{"formula": "IrSe2F", "sg": "R3m, #160", "xc": "r2SCAN+rVV10", "field gradient Vzz (F) [×10²¹ V/m²]": 23.0, "field gradient's asymmetry (F)": 0.00}
{"formula": "Cs2HfSe3", "sg": "Cmcm, #63", "xc": "r2SCAN+rVV10", "electrons per atom (filled shells, Cs 5p)": 6.0, "band centre from the valence band top (filled shells, Cs 5p) [eV]": -8.24, "electrons per atom (filled shells, Hf 5d)": 2.7, "electrons per atom (filled shells, Se 4p)": 4.9, "band centre from the valence band top (filled shells, Se 4p) [eV]": -1.67}